Computed values

At the DFT-PBEsol level, WSiC2 (space group P3m1) shows a mean atomic volume of 12 Å^3/atom. At the DFT (LDA) level, the (010) surface plane of ordered Sn0.5Si0.5O2 (space group P2_12_12) (9.8 Å thick) shows a CBM depth below vacuum of 5.5 eV.